{"formula": "Y2ZnPbBi", "sg": "P63/mmc", "case": "pair: Bi Pb", "xc": "PET-MAD scaled to r2SCAN, in a cluster expansion on structures that the potential relaxed and DFT didn't", "share of antisites at 1000 K by a learned potential's cluster expansion, scaled to DFT [%]": 0.6, "ordering energy by a learned potential's cluster expansion, scaled to DFT [meV per atom]": 98}